reaction Al(N(CH3)2)3* → Al(N(CH3)2)2* + N(CH3)2* on Al/Ni-terminated NiAl(110) precovered with 1.2 iPr-dad per nm², 1.64 nm² cell, iPr-dad: 1,4-diisopropyl-1,4-diazabutadiene; rev-vdW-DF2; Al–N distance in the transition state, breaking bond 3.18 angstrom; imaginary frequency of the transition state (magnitude, rigid slab) 83 cm⁻¹; net QTAIM charge on the adsorbate in the transition state -0.41 e; change in forward activation energy on including zero-point energy -0.03 eV
reaction Al(iPr-amd)* → Al* + iPr-amd* on Al/Cu-terminated η2-CuAl(001) (axes b < c < a), iPr-amd: N,N'-diisopropylacetamidinate; rev-vdW-DF2; Al–N distance in the transition state, breaking bond 2.53 angstrom; imaginary frequency of the transition state (magnitude, rigid slab) 94 cm⁻¹; net QTAIM charge on the adsorbate in the transition state -0.49 e; change in forward activation energy on including zero-point energy -0.01 eV